{"formula": "Au₇Ag₆", "sg": "R3̄m, No. 166", "case": "(101̄1)-oriented surface, film thickness 9.3 Å", "xc": "r²SCAN", "surface energy [J/m2]": 0.86}
{"formula": "CoAuSn₄", "sg": "R3̄m, No. 166", "case": "(112̄0)-oriented surface, film thickness 13.4 Å", "xc": "HSEsol", "remark": "doubtful: it includes the strain energy of another functional's geometry", "surface energy [J/m2]": 0.78}